DFT results

## Ni3Sb (space group Pmmn), with the a axis shorter than b
r2SCAN results
remark: not checked against measurements
electron-phonon coupling constant λ: 0.227
transport electron-phonon coupling constant λ_tr (along a): 0.267
transport electron-phonon coupling constant λ_tr (along b): 0.243
transport electron-phonon coupling constant λ_tr (along c): 0.258
logarithmic average phonon energy ω_log: 16.3 meV

## non-crystalline TiO₂ with 4.1 surface OH groups per square nanometer, reaction O-H* + Hf(NMe2)4 → O-Hf(NMe2)3* + HNMe2 (Hf(NMe2)4 = tetrakis(dimethylamido)hafnium) at a full inhibitor layer of pyridine (bound by pyridine + H* → C5H6N*; 1.4 per nm²), 1.46 nm² cell, gas at 10 Pa
transition-state theory on HSE06-D3(BJ)//r2SCAN+rVV10 results
remark: not checked against measurements; from a constrained structure, not a true saddle; includes a rearrangement of the surface; one patch of a glass that a learned potential made; the reference layer relaxed to a lower form; with estimated vibrations
log10 of the net rate per site in s⁻¹, ignoring competing reactions (150 °C): 4.1
log10 of the net rate per site in s⁻¹, ignoring competing reactions (250 °C): 4.1
log10 of the net rate per site in s⁻¹, ignoring competing reactions (350 °C): 3.7

## bare Si(100) p(2×2) surface with tilted dimers, Hf atom (in C9H17HfN2; bonded to 2 N and 5 C, and to 2 Si of the surface) of the adsorbed product of the step HfCp(NMe2)3 → Hf(C5H5)(NMe2)2* + NMe2*, coverage 0.85 per nm²
r2SCAN+rVV10 results
remark: the product may have lower forms
shortest bond length Hf-N: 2.02 Å
longest bond length Hf-N: 2.30 Å
shortest bond length Hf-C: 2.42 Å
longest bond length Hf-C: 2.56 Å
shortest bond length Hf-Si (to the surface): 2.64 Å
longest bond length Hf-Si (to the surface): 3.25 Å

## pristine Si₀.₅Ge₀.₅(100) with buckled dimers in a p(2×2) arrangement, surface Ge atom (bonded to 3 Si, and to Al of the adsorbate; 0.3 Å below the adsorbate-free surface's top heavy atom) beside reacted AlMe3 (split into C2H6Al (on Ge and Si) and CH3 (on Si)), coverage 0.82 per nm²
r2SCAN on r2SCAN+rVV10 geometries results
remark: one random arrangement of the alloy; other products may be lower
Bader charge of Ge (ground state): -0.78 e
Bader charge of Ge (with the core hole, counting its charge): -1.20 e

## rock salt Al0.75Sc0.25N with Gd on 12.5% of the cation sites, stress-free, one quasi-random Al30Sc12Gd6N48 cell
HSE06 on r2SCAN+rVV10 geometries results
remark: the same calculation in r2SCAN+rVV10 missed its lab check
energy relative to the wurtzite phase: 225.0 meV per formula unit

## low-density non-crystalline InGaZnO₄ (mass density 4.75 g/cm³), In atom (neighbours O at 2.09, 2.09, 2.12, 2.13 and 2.23 Å; nearest metal Ga at 2.98 Å; 2.83 Å from the defect) at interstitial H (charge 0; as H on metal; nearest metals Zn at 1.7 Å, In at 2.6 Å, In at 2.8 Å, In at 3.0 Å and Ga at 3.2 Å)
LAK on r2SCAN geometries results
remark: a learned potential made the glass; the structure isn't a minimum in HSE06; the isotropic part lacks core polarization; this form is never the stable one in HSE06
isotropic ¹¹⁵In hyperfine coupling: -38.9 MHz
principal ¹¹⁵In hyperfine value (smallest in size): -36.9 MHz
principal ¹¹⁵In hyperfine value (middle in size): -38.7 MHz
principal ¹¹⁵In hyperfine value (largest in size): -41.1 MHz

## pristine (111) facet of Cu, ordered monolayer of the thiol C12H26S (R-SH → RS* + ½ H2, R = dodecyl), 4.55 molecules per nm², 1 per cell
optB88-vdW on rev-vdW-DF2 geometries results
remark: not checked against measurements; without the metal adatoms that real thiolates bind
reaction energy per molecule (from the uncoated surface and the gas, negative if favourable): -2.45 eV

## δ-TiN, C–vacancy pair moving on the N sublattice, path: the lowest for long-range travel
RPBE results
remark: a rival form or path lies close; not checked against measurements
lowest principal value of the saddle's elastic dipole less the ground state's orientation average (positive if it expands the crystal): -6.6 eV
middle principal value of the saddle's elastic dipole less the ground state's orientation average (positive if it expands the crystal): 5.5 eV
highest principal value of the saddle's elastic dipole less the ground state's orientation average (positive if it expands the crystal): 23.7 eV

## amorphous HfO2 with 6.7 OH per nm², dichlorobis(cyclopentadienyl)hafnium adsorbed on a full inhibitor layer of acetylacetone (enol) (bound by Hacac + OH* → C5H7O2* + H2O; 3.3 per nm²), 1.19 nm² cell
transition-state theory on r2SCAN+rVV10 results
remark: not checked against measurements; one patch of a glass that a learned potential made; with estimated vibrations
Arrhenius activation energy of molecular desorption (250 °C): 0.57 eV
log10 of the prefactor of molecular desorption in s⁻¹ (250 °C): 17.6
log10 of the rate constant of molecular desorption in s⁻¹ (150 °C): 10.8
log10 of the rate constant of molecular desorption in s⁻¹ (250 °C): 12.1
log10 of the rate constant of molecular desorption in s⁻¹ (350 °C): 13.0

## tetragonal P42/nmc ZrO₂ with Si substituting 9.38% of the cations, stress-free, one quasi-random Zr29Si3O64 cell
r2SCAN+rVV10 results
remark: the tetragonal cell is distorted, and is tetragonal only on average; the cell is held, and may deform if free
effective polar phonon frequency: 239 cm-1

## the reaction dmap* → CH3N(CH3)CHCH(CH3)O* + H* on Ni/Si-terminated NiSi(111), dmap: 1-dimethylamino-2-propoxide
harmonic transition-state theory on r2SCAN+rVV10//rev-vdW-DF2 results
remark: the same calculation in rev-vdW-DF2 missed its lab check on barriers
log10 of the forward rate constant in s⁻¹ (200 °C): 0.7
log10 of the forward rate constant in s⁻¹ (300 °C): 2.8
log10 of the forward rate constant in s⁻¹ (400 °C): 4.3
log10 of the backward rate constant in s⁻¹ (300 °C, per site at unit coverages): -1.5

## amorphous Ga-Zn mixed oxide with a molar Ga-to-Zn ratio of 2:1, O atom (bonded to 2 Ga and 1 Zn; 3.00 Å from the defect) at interstitial H (charge -1; as a hydroxyl; nearest metals Ga at 2.5 Å, Ga at 2.5 Å, Zn at 2.6 Å, Zn at 2.7 Å and Ga at 3.1 Å)
LAK on r2SCAN geometries results
remark: such values missed their lab check; a learned potential made the glass; metals trap two of the electrons, and in HSE06 such forms are almost never as stable as charge +1; includes a lasting rearrangement of the glass
quadrupole coupling C_Q of ¹⁷O: 4.64 MHz

## C₆H₆* on Si-terminated TiSi(210) (cell axes b < c < a)
optB88-vdW//rev-vdW-DF2 results
remark: the same calculation in rev-vdW-DF2 missed its lab check on binding energies
harmonic free energy of adsorption at 10 Pa (200 °C): 0.40 eV
harmonic free energy of adsorption at 10 Pa (300 °C): 0.62 eV
harmonic free energy of adsorption at 10 Pa (400 °C): 0.84 eV

## the aqueous cleavage of the W-O bond of WO2(OH)-OWO2OH (a cluster model of WO3) by OH⁻, 4 further explicit waters, etchant at 1 mol/L, hydrolysis
ωB97M-V/C-PCM//B3LYP-D4 results
remark: this method missed its lab check; includes the metal's uptake of water; the metal may hold too few waters; forms with a further bridge, which can be much lower, were left out
Gibbs energy of the reactant complex relative to the separated reactants (25 °C): -168.1 kJ/mol
Gibbs energy of the transition state relative to the separated reactants (W-O breaks, 25 °C): -110.8 kJ/mol
Gibbs energy of the product complex relative to the separated reactants (25 °C): -108.3 kJ/mol

## gaseous cyclopentanone
PBE0-D3(BJ)//ωB97X-D3(BJ) results
vertical ionization energy: 9.14 eV
adiabatic ionization energy: 8.99 eV

## polar orthorhombic (Pca21) HfO2 with Ta on 12.5% of the cation sites and compensating vacancies on 3.12% of the cation sites, stress-free, one quasi-random Hf27Ta4O64 cell
LDA results
remark: not checked against measurements
mean optical permittivity: 5.29

## amorphous 2:3:1 indium-gallium-zinc oxide, Ga atom (bonded to 4 O; 3.40 Å from the defect) at interstitial H (charge +1; as a hydroxyl; nearest metals Ga at 2.4 Å, Ga at 2.5 Å, Ga at 2.8 Å, Ga at 2.8 Å and In at 3.2 Å)
LAK on r2SCAN geometries results
remark: such values missed their lab check; a learned potential made the glass
quadrupole coupling C_Q of ⁷¹Ga: -27.2 MHz

## Al(C2H5)3F adsorbed on Al-terminated RuAl(100)
rev-vdW-DF2 results
remark: some starts fell apart, so it may be short-lived
shortest bond from adsorbate F to surface Al: 1.83 Å
longest Al-C bond length within the adsorbate: 2.03 Å
longest C-C bond length within the adsorbate: 1.54 Å
Al-F bond length within the adsorbate: 1.87 Å

## methylated a-SiO₂ representing SiOCH, with surface densities of 2.8 nm⁻² for Si-CH₃ and 1.4 nm⁻² for OH, reaction O-H* + SiH(NMe2)3 → O-SiH(NMe2)2* + HNMe2 (SiH(NMe2)3 = tris(dimethylamino)silane), 1.45 nm² cell
r2SCAN+rVV10 results
remark: one patch of a glass that a learned potential made; the slab may have a lower form
length of the new Si-O bond in the product: 1.65 Å

## amorphous Ga-Zn mixed oxide with a molar Ga-to-Zn ratio of 1:1, Zn atom (neighbours O at 1.97, 2.00, 2.04, 2.11 and 2.24 Å; nearest metal Ga at 2.86 Å), defect-free, quenched sample 2
LAK ΔSCF on r2SCAN geometries results
remark: not checked against measurements; a learned potential made the glass
core-level Zn 2p binding-energy shift (relative to its element's mean in the defect-free film): -0.54 eV

## cassiterite (SnO₂), tin monovacancy (V_Sn), charge -4, no free-carrier scattering, 1e20 defects/cm³, averaged over directions
HSE06 (partly with r2SCAN force constants) + T-matrix and Boltzmann transport results
remark: the same calculation in r2SCAN missed its lab check on dopants that give free carriers; the defect's scattering is probably a little low; the change in the bonds probably reaches beyond the atoms calculated; a lower structure may have been missed; this charge state may not be the stable one
lattice thermal conductivity at 300 K (free paths limited by boundaries to 20 nm): 8.43 W/(m K)
lattice thermal conductivity at 300 K (free paths limited by boundaries to 100 nm): 13.0 W/(m K)
lattice thermal conductivity at 300 K (free paths limited by boundaries to 1000 nm): 18.6 W/(m K)

## amorphous In-Ga-Zn oxide (In:Ga:Zn = 3:1:2), Ga atom (bonded to 4 O; to 5 O without the defect; 3.46 Å from the defect) at interstitial H (charge +1; as a hydroxyl; nearest metals Zn at 2.5 Å, In at 2.5 Å, Zn at 2.7 Å, In at 2.8 Å and Ga at 3.5 Å)
r2SCAN results
remark: not checked against measurements; a learned potential made the glass; includes a lasting rearrangement of the glass; without the cell's charged background, about 0.2 eV higher per unit of positive charge; with the core hole its sign may differ
initial-state Ga 1s binding-energy shift (relative to its element's mean in the defect-free film): -0.24 eV
initial-state Ga 1s binding-energy shift (relative to the same atom without the defect): 0.09 eV

## cubic In₂O₃, Ni dopant on an In site, charge 0, spin 1/2, on the In site with 6 O at a mean 2.18 Å, about Ci symmetry, nucleus: Ni with 6 O at 1.96 to 2.18 Å, part of the defect and with the most spin
HSE06 results
remark: transition-metal guests' couplings missed their lab check; the orbital term is left out, and may be large
axial ⁶¹Ni hyperfine coupling b (A∥ = a + 2b): -65.1 MHz

## cubic Co1 Si2 (space group Fm3̄m, #225), interstitial Ru
LAK + defect scattering theory results
remark: not checked against measurements
residual resistivity in the dilute limit: 8.99 μΩ cm per at.%